DFT results

[r2SCAN] SrPd4Sb2 (P4_2/mnm): shear modulus = 35 GPa, elastic modulus (E) = 94 GPa
[r2SCAN] Sc6CN2 (C2/m): shear modulus = 61 GPa, elastic modulus (E) = 152 GPa